First-principles data

Formula & Symmetry & Case & Functional & Result \\
\hline
Ti5Al2Sn & I4/mmm & - & G₀W₀@r2SCAN & G0W0 quasiparticle lifetime of electrons 2 eV above the Fermi level 3.7 fs; single-shot GW inelastic MFP of excited electrons at 2 eV 0.69 nm; single-shot GW inelastic MFP of excited electrons at 5 eV 0.4 nm; G0W0 hole lifetime at 2 eV 3.6 fs; G0W0 hole inelastic mean free path at 2 eV 1.0 nm \\
Mo2CoB2 & Immm & - & G₀W₀@r2SCAN & G0W0 quasiparticle lifetime of electrons 2 eV above the Fermi level 6.9 fs; single-shot GW inelastic MFP of excited electrons at 2 eV 2.4 nm; single-shot GW inelastic MFP of excited electrons at 5 eV 0.8 nm; G0W0 hole lifetime at 2 eV 4.5 fs; G0W0 hole inelastic mean free path at 2 eV 1.4 nm \\
YPd2B2C & I4/mmm & - & G₀W₀@r2SCAN & G0W0 quasiparticle lifetime of electrons 2 eV above the Fermi level 5.4 fs; single-shot GW inelastic MFP of excited electrons at 2 eV 4.1 nm; single-shot GW inelastic MFP of excited electrons at 5 eV 1.0 nm; G0W0 hole lifetime at 2 eV 10.1 fs; G0W0 hole inelastic mean free path at 2 eV 4.6 nm \\
Sc5Ru & C2/m & - & G₀W₀@r2SCAN & G0W0 quasiparticle lifetime of electrons 2 eV above the Fermi level 3.7 fs; single-shot GW inelastic MFP of excited electrons at 2 eV 0.5 nm; single-shot GW inelastic MFP of excited electrons at 5 eV 0.213 nm; G0W0 hole lifetime at 2 eV 4.5 fs; G0W0 hole inelastic mean free path at 2 eV 0.7 nm \\
In3Te2Se2 & R-3m & start: r²SCAN & G₀W₀@r2SCAN & G0W0 quasiparticle lifetime of electrons 2 eV above the Fermi level 4.5 fs; single-shot GW inelastic MFP of excited electrons at 2 eV 1.8 nm; G0W0 hole lifetime at 2 eV 7.6 fs; G0W0 hole inelastic mean free path at 2 eV 3.4 nm; single-shot GW inelastic MFP of excited electrons at 5 eV 1.4 nm \\
BaGe5 & Imma & - & G₀W₀@r2SCAN & G0W0 quasiparticle lifetime of electrons 2 eV above the Fermi level 14.2 fs; single-shot GW inelastic MFP of excited electrons at 2 eV 7.2 nm; single-shot GW inelastic MFP of excited electrons at 5 eV 1.3 nm; G0W0 hole lifetime at 2 eV 9.5 fs; G0W0 hole inelastic mean free path at 2 eV 4.0 nm \\
TaCo3Ga2 & P-3m1 & - & G₀W₀@r2SCAN & G0W0 quasiparticle lifetime of electrons 2 eV above the Fermi level 10.5 fs; single-shot GW inelastic MFP of excited electrons at 2 eV 2.8 nm; single-shot GW inelastic MFP of excited electrons at 5 eV 1.4 nm; G0W0 hole lifetime at 2 eV 6.2 fs; G0W0 hole inelastic mean free path at 2 eV 1.0 nm \\
Sr4CaSi3 & I4/mcm & - & G₀W₀@r2SCAN & G0W0 quasiparticle lifetime of electrons 2 eV above the Fermi level 9.3 fs; single-shot GW inelastic MFP of excited electrons at 2 eV 1.8 nm; single-shot GW inelastic MFP of excited electrons at 5 eV 0.4 nm; G0W0 hole lifetime at 2 eV 3.0 fs; G0W0 hole inelastic mean free path at 2 eV 0.8 nm \\
AgSbTe2 & R-3m & - & G₀W₀@r2SCAN & G0W0 quasiparticle lifetime of electrons 2 eV above the Fermi level 9.3 fs; single-shot GW inelastic MFP of excited electrons at 2 eV 7.5 nm; single-shot GW inelastic MFP of excited electrons at 5 eV 2.1 nm; G0W0 hole lifetime at 2 eV 11.7 fs; G0W0 hole inelastic mean free path at 2 eV 9.5 nm \\
YTa2N4 & Cmcm & - & G₀W₀@r2SCAN & G0W0 quasiparticle lifetime of electrons 2 eV above the Fermi level 4.4 fs; single-shot GW inelastic MFP of excited electrons at 2 eV 1.3 nm; single-shot GW inelastic MFP of excited electrons at 5 eV 1.1 nm; G0W0 hole lifetime at 2 eV 12.1 fs; G0W0 hole inelastic mean free path at 2 eV 3.8 nm \\
A15 Mo3Al & - & - & G₀W₀@r2SCAN & G0W0 quasiparticle lifetime of electrons 2 eV above the Fermi level 10.7 fs; single-shot GW inelastic MFP of excited electrons at 2 eV 4.2 nm; single-shot GW inelastic MFP of excited electrons at 5 eV 1.1 nm; G0W0 hole lifetime at 2 eV 11.7 fs; G0W0 hole inelastic mean free path at 2 eV 3.6 nm \\
BaPd3Au2 & P6/mmm & - & G₀W₀@r2SCAN & G0W0 quasiparticle lifetime of electrons 2 eV above the Fermi level 10.4 fs; single-shot GW inelastic MFP of excited electrons at 2 eV 6.7 nm; single-shot GW inelastic MFP of excited electrons at 5 eV 1.9 nm; G0W0 hole lifetime at 2 eV 2.3 fs; G0W0 hole inelastic mean free path at 2 eV 0.5 nm \\
Cu3GeSe4 & I-42m & - & G₀W₀@r2SCAN & G0W0 quasiparticle lifetime of electrons 2 eV above the Fermi level 6.3 fs; single-shot GW inelastic MFP of excited electrons at 2 eV 1.6 nm; single-shot GW inelastic MFP of excited electrons at 5 eV 1.4 nm; G0W0 hole lifetime at 2 eV 1.5 fs; G0W0 hole inelastic mean free path at 2 eV 0.108 nm \\
MgNiAl3 & P4/mmm & - & G₀W₀@r2SCAN & G0W0 quasiparticle lifetime of electrons 2 eV above the Fermi level 11.4 fs; single-shot GW inelastic MFP of excited electrons at 2 eV 11.4 nm; single-shot GW inelastic MFP of excited electrons at 5 eV 2.96 nm; G0W0 hole lifetime at 2 eV 6.9 fs; G0W0 hole inelastic mean free path at 2 eV 1.7 nm \\
Au & Fm-3m & - & G₀W₀@r2SCAN & G0W0 quasiparticle lifetime of electrons 2 eV above the Fermi level 18.9 fs; single-shot GW inelastic MFP of excited electrons at 2 eV 29.3 nm; single-shot GW inelastic MFP of excited electrons at 5 eV 5.0 nm; G0W0 hole lifetime at 2 eV 29.5 fs; G0W0 hole inelastic mean free path at 2 eV 10.4 nm \\
Ti2Al3 & P4/m & - & G₀W₀@r2SCAN & G0W0 quasiparticle lifetime of electrons 2 eV above the Fermi level 4.38 fs; single-shot GW inelastic MFP of excited electrons at 2 eV 1.1 nm; single-shot GW inelastic MFP of excited electrons at 5 eV 0.5 nm; G0W0 hole lifetime at 2 eV 4.6 fs; G0W0 hole inelastic mean free path at 2 eV 1.8 nm \\
ZrTe2 & P-3m1 & - & G₀W₀@r2SCAN & G0W0 quasiparticle lifetime of electrons 2 eV above the Fermi level 4.0 fs; single-shot GW inelastic MFP of excited electrons at 2 eV 1.5 nm; single-shot GW inelastic MFP of excited electrons at 5 eV 1.35 nm; G0W0 hole lifetime at 2 eV 7.0 fs; G0W0 hole inelastic mean free path at 2 eV 3.0 nm \\
Zr2Ir2In & P4/mbm & start: r²SCAN & G₀W₀@r2SCAN & G0W0 quasiparticle lifetime of electrons 2 eV above the Fermi level 10.2 fs; single-shot GW inelastic MFP of excited electrons at 2 eV 3.1 nm; G0W0 hole lifetime at 2 eV 8.5 fs; G0W0 hole inelastic mean free path at 2 eV 2.0 nm; single-shot GW inelastic MFP of excited electrons at 5 eV 0.8 nm \\
Hf3GaC2 & P6_3/mmc & - & G₀W₀@r2SCAN & G0W0 quasiparticle lifetime of electrons 2 eV above the Fermi level 11.3 fs; single-shot GW inelastic MFP of excited electrons at 2 eV 6.2 nm; single-shot GW inelastic MFP of excited electrons at 5 eV 1.11 nm; G0W0 hole lifetime at 2 eV 10.0 fs; G0W0 hole inelastic mean free path at 2 eV 3.5 nm \\
A15 Zr3Au & - & - & G₀W₀@r2SCAN & G0W0 quasiparticle lifetime of electrons 2 eV above the Fermi level 3.9 fs; single-shot GW inelastic MFP of excited electrons at 2 eV 1.4 nm; single-shot GW inelastic MFP of excited electrons at 5 eV 0.42 nm; G0W0 hole lifetime at 2 eV 2.2 fs; G0W0 hole inelastic mean free path at 2 eV 0.7 nm \\
SrAu5Zn & I-4m2 & - & G₀W₀@r2SCAN & G0W0 quasiparticle lifetime of electrons 2 eV above the Fermi level 10.0 fs; single-shot GW inelastic MFP of excited electrons at 2 eV 9.1 nm; single-shot GW inelastic MFP of excited electrons at 5 eV 1.62 nm; G0W0 hole lifetime at 2 eV 12.4 fs; G0W0 hole inelastic mean free path at 2 eV 5.2 nm \\